DFT results

## NaLiMgS$_2$ [P3m1, trigonal]
GGA-PBEsol results
bulk modulus B$_0$: 38 GPa